First-principles data

1. orthorhombic H2MgRa2S2 (space group #62): HSE06 magnetic moment per atom 0.00 μB per atom
2. KBa2BiI2 (space group P-3m1): r2SCAN+rVV10 G-modulus 11 GPa, Young's modulus E 27 GPa
3. BaCa8La2Y2Hf16Cu6Te13 (space group P4/mmm): r²SCAN V/N 26.4 Å³ per atom
4. Ge (space group P42/ncm): r2SCAN+rVV10 G-modulus 48 GPa, Young's modulus E 117 GPa [measured: Ge (Fd-3m): shear modulus 54.5 GPa (isotropic aggregate from single-crystal elastic constants), Young's modulus 130 GPa]
5. orthorhombic yttrium scandate (space group #62), (001) surface: r²SCAN surface formation energy 1.50 J m⁻²
6. monoclinic GdO48SbSn22 (space group #8): r²SCAN calculated energy band gap 1.74 eV
7. triclinic lanthanum bismuth oxide (La3Bi5O12) (space group #2): r2SCAN+U bulk modulus B_0 51 GPa
8. tetragonal TaNiPd intermetallic (space group #129), neutral missing nickel atom, nickel chemical potential at its upper limit: r²SCAN formation energy 2.04 eV